amorphous InGaZnO4 of low density (4.75 g/cm³), O atom (neighbours Zn at 2.08 Å (which has 4 O), In at 2.18 Å (6 O), In at 2.19 Å (5 O), In at 2.27 Å (5 O)), defect-free, quenched sample 3; r²SCAN ΔSCF (remark: not checked against measurements; a learned potential made the glass); E_B(O 1s) − ⟨E_B(O 1s, defect-free film)⟩: 0.03 eV